Computed values

When a C atom (bonded to 3 H and Al) of intact adsorbed AlMe2Cl on clean (-111)-oriented monoclinic ZrO2 surface (coverage 0.75 per nm²) is calculated with r2SCAN+rVV10, the C-H bond distance is 1.09 angstrom, the C-Al bond distance is 1.94 angstrom and the z coordinate relative to the highest non-hydrogen atom of the slab without adsorbate is 3.0 angstrom. When a C atom (bonded to H, 2 C and Mo; one of 4 alike) of intact adsorbed Mo(C6H6)2 on bare Mo(110) surface (coverage 0.89 per nm²) is calculated with r2SCAN+rVV10 (remark: partly dissociated, with a bond stretched by over 18%), the C-H bond distance is 1.09 angstrom, the minimum C–C bond length is 1.45 angstrom, the longest C–C bond length is 1.50 angstrom, the C-Mo bond distance is 2.37 angstrom and the z coordinate relative to the highest non-hydrogen atom of the slab without adsorbate is 2.6 angstrom. When a C atom (in C4H10AlO2; bonded to H, O and 2 C) of the adsorbed product of the step O-AlMe(OiPr)* + H2O2 → O-Al(OMe)(OiPr)* + H2O (earlier: AlMe2(OiPr) monomer binds at O-H and loses Me as CH4) on hydroxylated α-Al2O3(0001), with 15.3 bridging OH per nm² (coverage 0.73 per nm²) is calculated with r2SCAN+rVV10 (remark: the product may have lower forms), the C-H bond distance is 1.10 angstrom, the C-O bond distance is 1.41 angstrom, the minimum C–C bond length is 1.52 angstrom, the longest C–C bond length is 1.53 angstrom and the z coordinate relative to the highest non-hydrogen atom of the slab without adsorbate is 3.4 angstrom. When a C atom (bonded to H, 2 C and Ru; C-C 1.42 to 1.44 Å, C-Ru 2.20 Å; one of 4 alike) of intact adsorbed Ru(EtCp)2 on p(2×2) asymmetric-dimer reconstruction of clean Ge(100) (coverage 0.78 per nm²) is calculated with r2SCAN+rVV10 (remark: partly dissociated, with a bond stretched by over 18%), the C-H bond distance is 1.08 angstrom and the z coordinate relative to the highest non-hydrogen atom of the slab without adsorbate is 3.0 angstrom. When a C atom (in CH3; bonded to 3 H, and to Ge of the surface) of reacted InMe3 (split into CH3In (on Ge and Si), CH3 (on Ge) and CH3 (on Si)) on uncovered (100) face of Si0.5Ge0.5, reconstructed into asymmetric dimers with primitive (2×2) periodicity (coverage 0.82 per nm²) is calculated with r2SCAN+rVV10 (remark: one random arrangement of the alloy; other products may be lower), the C-H bond distance is 1.09 angstrom, the C–Ge bond length to the surface is 1.97 angstrom and the z coordinate relative to the highest non-hydrogen atom of the slab without adsorbate is 1.5 angstrom. We ran r2SCAN+rVV10 on a C atom (bonded to 3 H and C; one of 8 alike) of intact adsorbed Ti(OiPr)4 on bare MgO(100) (coverage 0.57 per nm²) and found that its C-H bond distance is 1.09 angstrom, its d(C–C) is 1.52 angstrom and its z coordinate relative to the highest non-hydrogen atom of the slab without adsorbate is 4.0 angstrom. We ran r2SCAN+rVV10 on a C atom (bonded to 3 H and C) of intact adsorbed EtOH on chlorinated rutile TiO2(110), with 2.6 terminal Cl and 2.6 bridging Cl per nm² (coverage 0.87 per nm²) and found that its C-H bond distance is 1.09 angstrom, its d(C–C) is 1.51 angstrom and its z coordinate relative to the highest non-hydrogen atom of the slab without adsorbate is 1.6 angstrom. When a C atom (bonded to H, C and S, and to Co of the surface; one of 2 alike) of intact adsorbed thiophene on bare Co(0001) (coverage 1.19 per nm²) is calculated with r2SCAN+rVV10 (remark: at best metastable, as a reacted form is lower), the C-H bond distance is 1.08 angstrom, the d(C–C) is 1.44 angstrom, the C-S bond distance is 1.79 angstrom, the C–Co bond length to the surface is 1.99 angstrom and the z coordinate relative to the highest non-hydrogen atom of the slab without adsorbate is 2.1 angstrom. We ran r2SCAN+rVV10 on a C atom (bonded to H and 2 C) of intact adsorbed Pt(MeCp)Me3 on bare Si(100), with buckled dimers (p(2×2)) (coverage 0.85 per nm²) (remark: partly dissociated, with a bond stretched by over 18%; at best metastable, as a reacted form is lower) and found that its C-H bond distance is 1.08 angstrom, its minimum C–C bond length is 1.35 angstrom, its longest C–C bond length is 1.48 angstrom and its z coordinate relative to the highest non-hydrogen atom of the slab without adsorbate is 2.3 angstrom. When a C atom (bonded to H and 2 C; 3.5 Å above the adsorbate-free surface's top heavy atom) of adsorbed Pt(MeCp)Me3 (with a ligand detached from its metal) on clean AlN(10-10) (coverage 1.08 per nm²) is calculated with r2SCAN+rVV10 (remark: partly dissociated, with a bond stretched by over 18%), the C-H bond distance is 1.08 angstrom, the minimum C–C bond length is 1.39 angstrom and the longest C–C bond length is 1.41 angstrom. When a C atom (in C2H5O; bonded to 2 H, O and C) of reacted EtOH (split into C2H5O (on Ta) and H (on Ta)) on bare θ-TaN(0001), ending in Ta (coverage 1.12 per nm²) is calculated with r2SCAN+rVV10 (remark: the surface is metastable, as it has a lower form; other products may be lower), the C-H bond distance is 1.09 angstrom, the C-O bond distance is 1.47 angstrom, the d(C–C) is 1.50 angstrom and the z coordinate relative to the highest non-hydrogen atom of the slab without adsorbate is 2.8 angstrom. When a C atom (bonded to 3 H and C) of intact adsorbed AlH3(NEtMe2) on bare Cu(111) surface (coverage 1.14 per nm²) is calculated with r2SCAN+rVV10 (remark: at best metastable, as a reacted form is lower), the C-H bond distance is 1.09 angstrom, the d(C–C) is 1.52 angstrom and the z coordinate relative to the highest non-hydrogen atom of the slab without adsorbate is 4.1 angstrom.